amorphous InGaZnO4 of low density (4.75 g/cm³), O atom (of a hydroxyl; neighbours Zn at 1.91 Å (which has 3 O), Ga at 1.95 Å (4 O); H at 0.972 Å; 0.97 Å from the defect) at interstitial H (charge +1; as a hydroxyl; nearest metals Zn at 2.4 Å, Ga at 2.5 Å, Zn at 2.7 Å, Zn at 3.3 Å and Zn at 3.3 Å); HSE06 ΔSCF on r²SCAN geometries (remark: a learned potential made the glass; includes a lasting rearrangement of the glass; without the cell's charged background, about 0.2 eV higher per unit of positive charge); core-electron binding energy shift ΔCEBE of O 1s from the O mean in the defect-free film 2.20 eV